Y3Ni2O6 in I4/mmm by HSE06 → DOS near EF (about ±0.4 eV) 0.148 states/eV per atom
ordered In0.875Al0.125Sb in R3m by PET-MAD-S 1.6+D3(BJ) (machine-learned potential) → bulk modulus B0 46 GPa